DFT results

Crystal, Method, Remark, lg(k_des/s⁻¹) at T = 200 °C, lg(k_des/s⁻¹) at T = 300 °C, lg(k_des/s⁻¹) at T = 400 °C
Rh(111) with adsorbed CH3C(CH3)NH, detailed balance with unit sticking on optB88-vdW//rev-vdW-DF2, the same calculation in rev-vdW-DF2 missed its lab check on binding energies, 2.0, 4.9, 6.9
Al-terminated γ-TiAl(110) surface with adsorbed Al(CH3CH(CH2)CH3)2Cl, detailed balance with unit sticking on rev-vdW-DF2, "this method missed its lab check on binding energies; some starts fell apart, so it may be short-lived", 3.2, 5.9, 7.8